At the r2SCAN with HSE06 band edges level, a Ge dopant on a Zr site in m-zirconia (remark: the host's gap may be too narrow; the carriers probably lie mostly on the host's atoms) shows a (0/2-) thermodynamic transition level above the valence band edge of 3.74 eV and a (0/2-) thermodynamic transition level below the conduction band edge of 1.47 eV. At the rev-vdW-DF2 level, the reaction CH3CH2OH* → CH2CH2OH* + H* on Rh(111) precovered with 6.0 Cl per nm² (1.01 nm² cell) (remark: this method missed its lab check on clean surfaces' barriers; any barrier to entering the layer is left out) shows a TS energy vs. gas-phase reactant of 0.00 eV. At the PBE0-D3(BJ)//ωB97X-D3(BJ) level, gas-phase CCl₃O fragmenting into CCl₃ and atomic oxygen (parent molecule: trichloromethoxy radical) (remark: not checked against measurements) shows a dissociation energy at 0 K of 3.62 eV. According to PBE0-D3(BJ)//ωB97X-D3(BJ), the gas-phase ion-pair formation e⁻ + Si(NH2)(OMe)3 → Si(NH2)(OMe)2⁺ + OCH3⁻ + e⁻ (remark: not checked against measurements) has a thermodynamic energy threshold E_thr at 0 K of 9.50 eV. At the HSE06 on r2SCAN geometries level, an added Ru atom in a-Y₂Si₂O₇ (lowest-energy site per supercell, averaged over supercells) (remark: not checked against measurements; a learned potential made the glass) shows a (4+/3+) thermodynamic transition level above the valence band edge of 1.44 eV, a (3+/2+) thermodynamic transition level above the valence band edge of 2.18 eV, a (2+/1+) thermodynamic transition level above the valence band edge of 3.37 eV, a (1+/0) thermodynamic transition level above the valence band edge of 3.83 eV and a (0/1-) thermodynamic transition level above the valence band edge of 4.25 eV. At the ωB97X-D3(BJ) level, gaseous ZrHCl2⁻ (triplet, anion of: dichlorohydridozirconium) (remark: a ground state's spin is unsure) shows a harmonic frequency 1 of 6 (lowest to highest) of 68 cm^-1, a harmonic frequency 2 of 6 (lowest to highest) of 116 cm^-1, a harmonic frequency 3 of 6 (lowest to highest) of 298 cm^-1, a harmonic frequency 4 of 6 (lowest to highest) of 304 cm^-1, a harmonic frequency 5 of 6 (lowest to highest) of 332 cm^-1 and a harmonic frequency 6 of 6 (lowest to highest) of 1348 cm^-1. At the r2SCAN+rVV10 level, PH₃ on beta-Si₃N₄ (0001) having 6.0 NH₂/nm² plus 6.0 NH/nm² (molecularly adsorbed at 0.67 per nm²) shows a Bader net charge on the adsorbed molecule or its fragments of -0.02 e and an adsorbate-induced shift of the vacuum level of 0.14 eV. According to scalar-relativistic Hartree-Fock, an isolated pair of neutral Br and Sb atoms (lowest electronic state found, relative to the separate atoms) (remark: not checked against measurements) has a potential energy of interaction with the atoms 1.3 Å apart of 65.09 eV, a potential energy of interaction with the atoms 1.4 Å apart of 44.13 eV, a potential energy of interaction with the atoms 1.5 Å apart of 29.51 eV, a potential energy of interaction with the atoms 1.6 Å apart of 19.30 eV, a potential energy of interaction with the atoms 1.8 Å apart of 7.312 eV and a potential energy of interaction with the atoms 2 Å apart of 1.773 eV. At the TASK on r2SCAN geometries level, GaN (space group P63mc) with 1.39% Zn occupancy of the Ga sites (6.1×10²⁰ Zn atoms per cm³) (periodically repeated neutral dopants, lattice constants fixed at the undoped r2SCAN values, no SOC) (remark: not checked against measurements) shows a spectral weight of the band crossing E_F after unfolding of 61 %, a Zn band character at E_F of 6.1 % and a Fermi-surface band character from the original atom on the dopant site, before substitution of 0.3 %. At the DD-PBE0 level, an O vacancy holding one H in amorphous Ga-Zn oxide (Ga:Zn = 5:1) (remark: a learned potential made the glass; not checked against measurements) shows an inter-site standard deviation of the lowest single-step barrier, metal-bound H to hydroxyl, charge +1 of 0.27 eV and a spread (1σ) over sites in the smallest single-hop diffusion barrier of H among the cations, charge state +1 of 0.54 eV. At the rev-vdW-DF2 level, SiBr₂(ads) → SiBr(ads) + Br(ads) on TiSi₂(111) (C54 phase, Si termination, Si precoverage 17.6 nm⁻²) (simulation cell of 1.36 nm² in the surface plane) (remark: not checked against measurements; the surface itself rearranges; the layer rearranges into a lower form than its reference; the layer has a lower arrangement that the search missed; the search may have missed a lower arrangement of the layer) shows a ΔE_rxn (species adsorbed separately) of -0.40 eV. At the r²SCAN level, an O atom (bonded to 1 In, 1 Ga and 1 Zn; 2.91 Å from the defect) at an O vacancy holding one H (charge -1; as H on metal; the missing O was bonded to 2 In and 1 Ga; nearest metals Ga at 1.6 Å, In at 2.1 Å, In at 2.7 Å, Ga at 3.5 Å and Ga at 3.6 Å) in a-InGaZnO₄ (cooling rate 270 K/ps) (remark: such values missed their lab check; a learned potential made the glass; it may ionize in a larger cell; metals trap two of the electrons, and in HSE06 such forms are almost never as stable as charge +1) shows a ¹⁷O C_Q of 4.96 MHz and an electric-field-gradient (EFG) asymmetry η of 0.60. According to scalar-relativistic ωB97M-V, the N–In pair (neutral atoms, isolated) (b = 0 trajectory on the lowest electronic state found, as a function of relative translational energy) (remark: not checked against measurements) has a minimum approach distance at an energy of 1 eV of 1.628 Å, a minimum approach distance at an energy of 3 eV of 1.518 Å, a minimum approach distance at an energy of 10 eV of 1.329 Å, a minimum approach distance at an energy of 30 eV of 1.117 Å, a minimum approach distance at an energy of 100 eV of 0.864 Å and a minimum approach distance at an energy of 300 eV of 0.649 Å. At the PBE0-D3(BJ)//ωB97X-D3(BJ) level, the gas-phase dissociative ionization e⁻ + (CH2SiCl2)2 → C2H4Cl3Si2 (SMILES Cl[Si]1C[Si](Cl)(Cl)C1) + Cl⁺ + 2 e⁻ (parent molecule: 1,1,3,3-tetrachloro-1,3-disilacyclobutane) (remark: not checked against measurements) shows a thermodynamic energy threshold E_thr at 0 K of 17.64 eV. At the transition-state theory on r2SCAN+rVV10 (no better than guessing on published processes) level, the initial uptake of tetrakis(dimethylamido)hafnium after the inhibitor 3-hexyne (100 Pa; a layer with a one-molecule gap in each cell wherever it stays) on bare C54-TiSi₂(001) substrate against an amorphous HfO₂ substrate with 6.7 × 10¹⁴ OH/cm² (precursor gas at 10 Pa) (remark: this method missed its lab check on sticking probabilities; first steps on ideal surfaces, not a film's selectivity; one patch of a glass that a learned potential made; the slab has a lower form; this approach missed its lab check on selectivity; uptake on TiSi2(001) is rough) shows a base-10 logarithm of the TiSi₂(001)-to-HfO₂ uptake rate ratio at 250 °C of -5.9 and a base-10 logarithm of the TiSi₂(001)-to-HfO₂ uptake rate ratio at 350 °C of -6.7. According to HSE06-D3(BJ)//r2SCAN+rVV10, the etch step (*NH)(*O)2SiF + HF(g) + HF(g) → (*O)2SiF2···*NH2 + HF(g) (HF adding across the Si-N back bond, with a second HF as the proton's relay; NH in place of one of the site's O neighbours) on α-cristobalite SiO₂(101) with 4.9 Q3 silanols per nm² (lateral cell area of 1.63 nm²) (remark: not checked against measurements; a better way to the gas may need less) has an energy change on desorption of the gaseous product of 0.51 eV. At the LAK on r2SCAN geometries level, a Zn atom (bonded to 4 O; 3.50 Å from the defect) at an O vacancy holding one H (charge -1; as H on metal; the missing O was bonded to 1 In and 2 Zn; nearest metals Zn at 1.9 Å, Zn at 1.9 Å, In at 2.5 Å, Zn at 3.0 Å and Ga at 3.1 Å) in amorphous mixed oxide of indium, gallium and zinc in the atomic proportions 1:1:4 (remark: such values missed their lab check; a learned potential made the glass; metals trap two of the electrons, and in HSE06 such forms are almost never as stable as charge +1; includes a lasting rearrangement of the glass) shows a ⁶⁷Zn quadrupolar coupling constant C_Q of 23.9 MHz. At the r²SCAN level, Mg2Pb (space group Pnma) (r2SCAN structure, axes b < a < c) shows a mean Fermi velocity v_F of 7.45 ×10⁵ m/s. According to HSE06 on r2SCAN+rVV10 geometries, antipolar orthorhombic (Pbca) HfO2 with Sr on 3.12% of the cation sites and compensating vacancies on 1.56% of the O sites (stress-free, one quasi-random Hf31SrO63 cell) (remark: not checked against measurements) has a computed electronic band gap (counting any defect levels) of 5.92 eV. At the r2SCAN with half a core hole level, an O atom (neighbours In at 2.09 Å (which has 6 O), In at 2.15 Å (5 O), In at 2.17 Å (5 O), In at 2.22 Å (6 O)) in a-In₂O₃ (defect-free, melt-quenched sample 4, broadened by 1 eV, energy scale aligned to the experimental peak of ZnO) (remark: such values missed their lab check; a learned potential made the glass) shows a photon energy at which the O K-edge absorption cross section first reaches 0.25 Mb of 531.46 eV, an O K-edge XAS centroid (528–548 eV) of 538.67 eV, an O K-edge XAS peak position (1st of 4 peaks) of 533.3 eV, an E_peak (O K-edge XAS, 2nd of 4 peaks) of 535.6 eV, an O K-edge XANES peak position (peak 3 of 4) of 537.8 eV and a position of the 4th of 4 absorption peaks at the O K edge of 539.9 eV. According to HSE06-D3(BJ)//r2SCAN+rVV10 with a ωB97M-V cluster correction, the etch step (*Si)3Si• + BCl3(g) → (*Si)3SiCl + BCl2(g) (the dangling bond taking Cl from BCl3) on Si(111) with one F bonded to every outermost Si atom (lateral cell area of 1.15 nm²) (remark: r2SCAN+rVV10 missed its lab check on barriers; semilocal DFT tends to lower or remove radicals' barriers) has an E_a from the adsorbed state of 1.31 eV, a transition state energy with respect to the separated reactants of 1.00 eV, a backward barrier from the adsorbed product state of 0.25 eV and an overall barrier height with desorption, max(E_j − E_i) for state j after state i of 1.31 eV. According to r2SCAN+rVV10 with PBEsol's Born charges and ε∞, rutile-type TiO₂ with 1 substitutional Sr on the Ti sublattice and 2 interstitial H per 16-formula-unit cell (lowest-energy arrangement identified, unstressed, P1, a ≤ b in the ideal rutile setting, single-domain constant-strain response at 0 K) (remark: this method missed its lab check; the rutile cell can't hold a distortion that may lower it; undoped rutile TiO2 comes out much too soft) has a static relative permittivity ε_r (lowest principal value) of 93.7, an intermediate principal static dielectric constant of 110 and a largest principal static dielectric constant of 152. At the r2SCAN + dilute-defect thermodynamics with r2SCAN vibrations level, interstitial Si in ZrSi (space group Cmcm) (in an open site, not as a dumbbell, lowest such form found) (remark: not checked against measurements) shows a log10 of the equilibrium defect concentration per lattice site at 400 °C in the stoichiometric crystal of -32.6, a log10 of the equilibrium defect concentration per lattice site at 400 °C with 0.2 at.% excess Si of -22.7 and a log10 of the equilibrium defect concentration per lattice site at 400 °C with 0.2 at.% excess Zr of -46.7. According to B2GP-PLYP-D3(BJ)//ωB97X-D3(BJ), the gas-phase dissociative ionization e⁻ + WOCl4(NHMe2) → WOCl3(NHMe2)⁺ + Cl + 2 e⁻ (remark: not checked against measurements) has a thermodynamic energy threshold E_thr at 0 K of 9.91 eV.